Simulation summary

| Crystal | Space group | Case | Theory | Directionally averaged hole effective mass (harmonic mean) [m_0] |
|---|---|---|---|---|
| YLuSi₂O₇ | C2 | at the lattice parameters of LuInSi₂O₇ | PBEsol | 2.774 |